Relaxed structures from a DFT study of an As dangling bond (backed by two Ga and one Al) near the interface of Al2O3 on As-terminated GaAs(001)

They can include metastable forms and reference structures, such as a clean host or a free molecule. Learned potentials proposed many of the starting structures, and made any amorphous part.

A reaction's end (Al56As56Ga48H6O78), relaxed in HSE06:
244
Lattice="11.3358 0 0 0 11.3358 0 -0.0883 -0.3394 31.3893" pbc="T T T"
As 9.687 3.574 0.022
As 3.596 3.569 0.289
As 0.85 0.421 0.375
As 1.786 7.137 0.362
As 7.45 7.354 0.354
As 10.326 10.055 0.573
As 4.838 10.195 0.741
As 6.548 0.617 0.912
Ga 8.584 5.344 1.389
Ga 11.19 2.6 1.611
Ga 5.381 2.726 1.749
Ga 2.782 5.368 1.739
Ga 0.122 8.128 1.85
Ga 5.848 8.23 1.926
Ga 2.748 11.07 1.893
Ga 8.577 10.996 2.08
As 7.088 4.021 2.998
As 1.341 3.928 3.142
As 9.879 6.728 3.091
As 4.272 6.788 3.154
As 4.136 1.215 3.283
As 9.954 1.228 3.28
As 1.454 9.572 3.313
As 7.149 9.595 3.455
Ga 5.705 5.373 4.546
Ga 8.424 2.624 4.576
Ga 11.285 5.345 4.566
Ga 2.735 2.612 4.681
Ga 2.876 8.135 4.672
Ga 8.584 8.106 4.7
Ga 0.009 11.058 4.662
Ga 5.617 11.094 4.674
As 7.067 1.172 6.037
As 4.25 4 6.017
As 9.867 3.975 6.038
As 1.397 6.731 6.024
As 1.395 1.131 6.096
As 7.082 6.742 6.064
As 4.237 9.621 6.067
As 9.952 9.607 6.065
Ga 8.488 11.04 7.441
Ga 11.279 2.538 7.468
Ga 5.636 2.568 7.452
Ga 2.824 5.365 7.474
Ga 8.481 5.352 7.502
Ga 0.024 8.176 7.46
Ga 5.67 8.202 7.461
Ga 2.819 11.034 7.497
As 4.25 1.133 8.88
As 9.887 1.108 8.892
As 1.392 3.935 8.879
As 7.054 3.941 8.903
As 4.238 6.798 8.883
As 9.917 6.785 8.877
As 1.408 9.589 8.892
As 7.082 9.62 8.876
Ga 2.814 2.524 10.306
Ga 8.465 2.519 10.317
Ga -0.029 5.35 10.297
Ga 5.653 5.385 10.302
Ga 2.82 8.192 10.327
Ga 8.494 8.188 10.296
Ga 11.302 10.989 10.293
Ga 5.675 11.056 10.296
As 1.397 1.065 11.682
As 4.237 3.973 11.707
As 9.847 3.977 11.72
As 1.396 6.739 11.723
As 7.093 6.769 11.734
As 4.246 9.644 11.697
As 9.876 9.592 11.739
As 7.093 1.096 11.762
Ga 11.254 2.473 13.018
Ga 5.689 2.593 13.11
Ga 11.263 8.111 13.116
Ga 5.69 8.246 13.079
Ga 2.835 11.035 13.149
Ga 2.808 5.338 13.171
Ga 8.45 5.355 13.25
Ga 8.495 11.001 13.223
As 1.362 3.791 14.441
As 4.261 1.214 14.495
As 4.301 6.836 14.499
As 1.383 9.517 14.464
As 9.957 1.11 14.553
As 7.039 9.562 14.626
As 7.04 3.907 14.693
As 9.907 6.754 14.675
Ga 11.224 5.055 15.907
Ga 2.832 8.193 15.91
Ga 0.11 10.988 15.916
Ga 5.662 11.153 15.913
Ga 2.795 2.514 16
Ga 5.491 5.33 16.023
Ga 8.535 2.442 16.095
Ga 8.539 8.245 16.135
As 1.927 6.082 16.993
As 3.691 10.218 17.147
As 9.554 10.188 17.154
As 1.86 0.615 17.406
As 3.693 4.376 17.434
As 10.142 3.593 17.505
As 7.058 6.686 17.507
As 7.035 1.035 17.56
H 5.937 2.121 17.735
H 1.464 6.351 18.406
Al 8.699 5.195 18.584
Al 10.027 9.822 19.414
Al 4.228 10.233 19.495
O 9.729 6.094 19.693
Al 6.381 7.37 19.726
O 10.887 8.311 19.953
O 5.045 8.698 20.006
O 5.301 0.255 20.089
O 8.184 4.31 20.14
O 8.395 10.101 20.116
O 2.222 7.46 20.245
O 2.56 10.277 20.171
Al 7.266 0.102 20.276
O 2.722 1.963 20.267
Al 1.474 0.543 20.406
O 5.473 3.214 20.411
Al 1.178 9.046 20.399
O 0.054 10.627 20.42
O 5.116 6.229 20.455
O 8.26 1.571 20.556
Al 4.437 1.761 20.569
O 0.255 1.933 20.605
O 0.35 4.604 20.622
Al 3.93 7.523 20.711
Al 7.245 3.036 20.796
O 2.834 4.653 20.812
Al 1.541 5.879 20.796
O 7.727 7.721 20.799
Al 1.526 3.238 20.941
Al 9.879 4.735 20.915
Al 9.578 7.4 20.916
Al 4.586 4.662 21.12
Al 9.982 1.632 21.282
Al 7.86 9.214 21.859
O 9.688 3.241 22.055
O 9.594 8.877 22.141
O 7.201 10.895 22.11
O 9.721 6.031 22.165
O 1.055 9.023 22.172
O 1.771 0.593 22.277
O 4.397 1.664 22.338
O 3.759 7.691 22.445
Al 10.925 10.093 22.377
O 10.142 0.375 22.495
O 1.311 6.342 22.509
O 7.006 2.866 22.571
O 4.849 4.478 22.834
O 1.468 3.415 22.888
Al 3.4 0.363 23.016
Al 2.066 7.88 23.018
O 4.122 10.21 22.961
O 6.665 8.508 23.175
Al 4.924 8.784 23.283
Al 5.446 2.583 23.425
Al 8.56 3.028 23.398
Al 1.34 1.768 23.56
Al 7.509 0.199 23.739
Al 1.298 5.031 23.698
Al 9.51 5.907 23.885
O 8.635 1.52 24.22
O 11.19 10.288 24.183
O 8.463 4.479 24.337
O 6.011 0.907 24.356
O 8.738 7.369 24.45
Al 10.041 0.374 24.517
O 2.738 1.111 24.487
O 2.772 5.584 24.548
O -0.035 1.754 24.601
Al 4.601 5.021 24.561
O 11.071 5.33 24.625
O 8.647 10.388 24.555
O 2.048 8.434 24.679
Al 6.73 7.645 24.82
O 4.976 3.295 24.936
O 6.268 5.912 24.993
O 4.914 8.219 24.953
Al 9.109 8.862 25.332
Al 0.769 9.481 25.39
Al 7.467 4.856 25.801
Al 3.466 8.986 25.826
Al 5.606 0.344 25.99
O 4.244 10.576 25.951
Al 2.855 0.515 26.168
Al 2.757 6.033 26.33
O 7.572 8.488 26.267
O 10.721 8.716 26.287
Al -0.021 1.936 26.376
O 4.148 5.012 26.45
O 1.914 10.311 26.369
O 10.304 0.472 26.497
Al 10.789 5.076 26.454
O 8.947 5.579 26.564
Al 4.732 3.364 26.711
O 4.453 1.497 26.822
O 1.702 1.826 26.811
O 1.153 5.559 26.849
O 6.976 0.036 26.927
O 10.601 3.416 26.93
O 6.546 3.815 26.954
O 3.151 7.662 26.989
Al 7.712 8.391 27.996
Al 11.107 8.653 28.105
Al 10.326 0.279 28.266
Al 8.823 5.631 28.339
O 3.772 3.131 28.41
Al 1.715 2.323 28.549
O 10.566 5.478 28.493
O 7.436 6.728 28.519
Al 6.933 0.108 28.64
O 9.401 8.605 28.617
Al 4.445 1.377 28.727
O 11.199 1.741 28.711
Al 6.807 3.556 28.724
Al 1.066 5.665 28.692
O 1.006 7.541 28.663
O 0.196 10.307 28.66
Al 2.932 7.669 28.813
O 8.482 4.008 28.858
O 5.132 -0.258 28.992
O 6.234 1.912 28.977
Al 10.534 3.503 29.011
O 2.88 5.835 29.014
O 8.799 0.002 29.108
O 2.661 0.878 29.073
O 1.052 3.874 29.08
O 7.107 9.528 29.218
O 4.817 7.77 29.307
O 2.922 9.42 29.347
O 5.663 4.85 29.392
Al 3.906 4.465 29.62
Al 1.742 10.733 29.564
Al 4.722 9.533 29.739
Al 6.094 6.563 29.755
Al 8.793 9.726 29.964
H 10.292 6.555 30.598
H 6.837 0.435 30.844
H 9.663 6.922 30.778
H 0.757 5.818 31.02

A reaction's end (Al56As56Ga48H6O78), relaxed in HSE06:
244
Lattice="11.3358 0 0 0 11.3358 0 -0.0883 -0.3394 31.3893" pbc="T T T"
As 9.712 3.602 0.021
H 2.36 7.788 0.046
As 1.29 6.709 0.226
As 3.627 3.551 0.267
As 0.851 0.421 0.374
As 7.412 7.338 0.401
As 10.322 10.052 0.564
As 4.834 10.197 0.746
As 6.544 0.611 0.928
Ga 8.553 5.324 1.407
Ga 11.162 2.576 1.619
Ga 2.699 5.3 1.695
Ga 5.371 2.709 1.762
Ga 0.037 8.079 1.82
Ga 5.8 8.217 1.942
Ga 2.734 11.054 1.893
Ga 8.557 10.965 2.083
As 7.069 3.999 3.011
As 9.83 6.705 3.122
As 4.192 6.757 3.104
As 1.312 3.887 3.157
As 4.115 1.196 3.289
As 9.928 1.199 3.282
As 1.423 9.517 3.263
As 7.12 9.572 3.464
Ga 5.652 5.361 4.519
Ga 8.405 2.6 4.586
Ga 11.263 5.326 4.572
Ga -0.006 11.016 4.638
Ga 2.715 2.585 4.695
Ga 2.838 8.107 4.655
Ga 8.547 8.087 4.723
Ga 5.596 11.077 4.68
As 7.047 1.153 6.045
As 4.229 3.984 6.017
As 9.849 3.953 6.042
As 1.374 6.711 6.028
As 1.37 1.094 6.088
As 7.035 6.717 6.058
As 4.207 9.595 6.054
As 9.933 9.589 6.066
Ga 8.474 11.025 7.445
Ga 11.264 2.513 7.465
Ga 5.621 2.556 7.455
Ga 8.454 5.335 7.495
Ga 2.807 5.35 7.477
Ga 0.005 8.161 7.463
Ga 5.643 8.187 7.46
Ga 2.801 11.011 7.494
As 4.234 1.115 8.876
As 9.874 1.092 8.897
As 1.377 3.916 8.877
As 7.039 3.927 8.907
As 4.22 6.784 8.888
As 9.895 6.768 8.873
As 1.393 9.572 8.895
As 7.065 9.603 8.873
Ga 2.805 2.511 10.306
Ga 8.456 2.509 10.32
Ga 11.294 5.338 10.293
Ga 5.643 5.376 10.306
Ga 2.809 8.18 10.332
Ga 8.482 8.178 10.296
Ga 5.665 11.046 10.295
Ga 11.294 10.977 10.297
As 1.391 1.054 11.685
As 4.229 3.963 11.707
As 9.84 3.968 11.722
As 1.386 6.727 11.723
As 7.085 6.76 11.737
As 4.239 9.634 11.699
As 9.867 9.581 11.741
As 7.085 1.086 11.763
Ga 11.253 2.469 13.02
Ga 5.688 2.588 13.112
Ga 11.262 8.106 13.119
Ga 5.688 8.243 13.083
Ga 2.806 5.332 13.173
Ga 2.834 11.03 13.152
Ga 8.494 10.998 13.226
Ga 8.448 5.351 13.252
As 1.363 3.787 14.443
As 4.263 1.21 14.498
As 4.302 6.832 14.503
As 1.384 9.513 14.468
As 9.958 1.108 14.555
As 7.041 9.558 14.63
As 7.042 3.904 14.696
As 9.909 6.75 14.677
Ga 11.231 5.056 15.911
Ga 2.838 8.193 15.917
Ga 0.116 10.989 15.918
Ga 5.669 11.153 15.916
Ga 2.8 2.515 16.002
Ga 5.499 5.331 16.029
Ga 8.544 2.447 16.099
Ga 8.547 8.244 16.138
As 1.933 6.083 17
As 3.701 10.222 17.153
As 9.562 10.189 17.156
As 1.868 0.619 17.409
As 3.699 4.376 17.437
As 10.152 3.597 17.512
As 7.077 6.689 17.512
As 7.048 1.038 17.561
H 5.952 2.123 17.74
H 1.467 6.349 18.413
Al 8.731 5.215 18.599
Al 10.061 9.846 19.417
Al 4.263 10.26 19.498
O 9.769 6.118 19.701
Al 6.422 7.396 19.729
O 10.925 8.338 19.953
O 5.085 8.726 20.005
O 5.332 0.284 20.093
O 8.431 10.135 20.122
O 8.22 4.344 20.159
O 2.26 7.486 20.244
O 2.597 10.305 20.174
Al 7.3 0.134 20.28
O 2.76 1.991 20.267
Al 1.511 0.572 20.407
O 5.514 3.245 20.421
Al 1.215 9.073 20.397
O 0.09 10.655 20.419
O 5.156 6.257 20.457
O 8.293 1.605 20.559
Al 4.475 1.793 20.574
O 0.293 1.964 20.612
O 0.391 4.633 20.628
Al 3.969 7.551 20.705
Al 7.283 3.07 20.813
O 2.877 4.681 20.818
Al 1.584 5.906 20.804
O 7.772 7.751 20.794
Al 1.566 3.267 20.947
Al 9.921 4.766 20.93
Al 9.621 7.426 20.923
Al 4.628 4.693 21.132
Al 10.018 1.666 21.287
Al 7.904 9.247 21.854
O 9.728 3.273 22.064
O 9.636 8.909 22.141
O 7.239 10.928 22.113
O 9.774 6.062 22.18
O 1.092 9.05 22.17
O 1.815 0.623 22.278
O 4.438 1.699 22.343
O 3.803 7.724 22.438
Al 10.965 10.126 22.375
O 10.176 0.406 22.494
O 1.361 6.37 22.518
O 7.05 2.906 22.587
O 4.895 4.516 22.846
O 1.514 3.45 22.892
Al 3.444 0.393 23.017
Al 2.111 7.915 23.013
O 4.17 10.242 22.958
O 6.716 8.535 23.165
Al 4.975 8.814 23.269
Al 5.487 2.615 23.434
Al 8.605 3.068 23.415
Al 1.387 1.801 23.559
Al 7.554 0.233 23.741
Al 1.347 5.064 23.713
Al 9.574 5.939 23.908
O 8.679 1.553 24.225
O 11.241 10.331 24.178
O 6.056 0.941 24.358
O 8.527 4.514 24.364
Al 10.086 0.411 24.516
O 2.782 1.139 24.488
O 8.787 7.401 24.454
O 0.009 1.795 24.594
Al 4.655 5.055 24.575
O 2.821 5.608 24.564
O 8.695 10.423 24.556
O 11.136 5.377 24.659
O 2.099 8.479 24.669
Al 6.782 7.674 24.814
O 5.011 3.324 24.944
O 4.968 8.251 24.939
O 6.325 5.942 25.005
Al 9.154 8.897 25.333
Al 0.819 9.522 25.383
Al 7.535 4.904 25.832
Al 3.523 9.017 25.801
O 4.29 10.608 25.947
Al 5.651 0.378 25.99
Al 2.9 0.547 26.172
Al 2.802 6.05 26.343
O 7.613 8.526 26.264
O 10.77 8.757 26.278
Al 0.03 1.981 26.366
O 1.958 10.345 26.374
O 10.352 0.518 26.492
O 4.207 5.048 26.465
Al 10.863 5.128 26.509
O 9.002 5.636 26.603
Al 4.785 3.397 26.719
O 4.5 1.526 26.829
O 1.749 1.861 26.811
O 7.02 0.068 26.926
O 10.656 3.452 26.941
O 1.224 5.593 26.913
O 6.6 3.845 26.959
O 3.215 7.693 26.961
Al 7.75 8.427 27.991
Al 11.16 8.698 28.09
Al 10.374 0.329 28.258
O 3.815 3.164 28.411
Al 8.888 5.695 28.394
O 10.637 5.501 28.485
O 7.471 6.773 28.53
Al 6.978 0.153 28.638
Al 1.768 2.359 28.55
O 9.451 8.64 28.602
Al 4.49 1.414 28.733
O 11.251 1.777 28.723
Al 6.864 3.594 28.729
O 1.076 7.613 28.652
O 0.234 10.351 28.655
Al 1.119 5.723 28.818
Al 2.997 7.721 28.756
O 8.533 4.06 28.873
O 5.179 -0.222 28.999
O 6.283 1.948 28.981
Al 10.599 3.539 29.006
O 8.846 0.055 29.098
O 2.704 0.905 29.072
O 1.116 3.9 29.103
O 2.956 5.906 29.067
O 7.164 9.571 29.218
O 4.87 7.823 29.286
O 5.706 4.879 29.392
O 2.962 9.449 29.36
Al 3.952 4.496 29.626
Al 1.778 10.767 29.56
Al 6.126 6.597 29.749
Al 4.763 9.573 29.743
Al 8.849 9.779 29.934
H 9.893 6.316 30.327
H 9.263 6.705 30.492
H 6.831 0.439 30.861
